{"compound": "hexagonal Ta2Ti3C2N3", "space_group": "P-6m2", "method": "vdW-DF-cx", "density of states within about 0.2 eV of the Fermi level [states/eV per atom]": 0.750, "spin polarisation near the Fermi level [%]": -1.07, "largest spin moment on one atom [μB]": 0.201}
{"compound": "orthorhombic NbMo2CN2", "space_group": "Amm2", "method": "r²SCAN", "density of states within about 0.2 eV of the Fermi level [states/eV per atom]": 0.327, "Drude plasma energy (mean over directions) [eV]": 4.295, "resistivity times mean free path, ρλ (mean over directions) [10⁻¹⁶ Ω m²]": 13.22}
{"compound": "TiNbGeC", "space_group": "P-3m1", "method": "HSE", "density of states within about 0.2 eV of the Fermi level [states/eV per atom]": 0.316}
{"compound": "cubic MgHf3C4", "space_group": "Pm-3m", "method": "SCAN", "density of states within about 0.2 eV of the Fermi level [states/eV per atom]": 0.580}
{"compound": "hexagonal SrNi2Cu3", "space_group": "P6/mmm", "method": "r²SCAN", "remark": "doubtful", "density of states within about 0.2 eV of the Fermi level [states/eV per atom]": 0.500}
{"compound": "Hf2ZrGa3", "space_group": "Cmmm", "system": "+1.5% biaxial strain in the (001) plane", "method": "rMS-RPBEl", "density of states within about 0.2 eV of the Fermi level [states/eV per atom]": 0.695, "energy relative to the unstrained cell [meV/atom]": 4.919, "mean in-plane stress, positive in tension [GPa]": 2.928}
{"compound": "trigonal Ag3Ga2", "space_group": "P-3m1", "method": "MS-B86bl", "density of states within about 0.2 eV of the Fermi level [states/eV per atom]": 0.253}
{"compound": "orthorhombic Y2RhAgAl4", "space_group": "Amm2", "method": "r²SCAN", "density of states within about 0.2 eV of the Fermi level [states/eV per atom]": 0.434}
{"compound": "hexagonal Mg2RuSn", "space_group": "P6_3/mmc", "method": "vdW-DF2", "density of states within about 0.2 eV of the Fermi level [states/eV per atom]": 0.659}
{"compound": "cubic CaAg2In", "space_group": "Fm-3m", "method": "r2SCAN+SOC", "density of states within about 0.2 eV of the Fermi level [states/eV per atom]": 0.411}
{"compound": "In3Te4", "space_group": "R-3m", "system": "+1.5% uniaxial strain along [1-100], other dimensions held", "method": "HSE06+D3(BJ)", "density of states within about 0.2 eV of the Fermi level [states/eV per atom]": 0.175, "energy relative to the unstrained cell [meV/atom]": 1.747, "uniaxial stress, positive in tension [GPa]": 1.215}
{"compound": "fcc silver", "system": "+0.8% axial strain in the [111] direction", "method": "HSE", "density of states within about 0.2 eV of the Fermi level [states/eV per atom]": 0.234, "mean Fermi velocity [10⁵ m/s]": 16.20}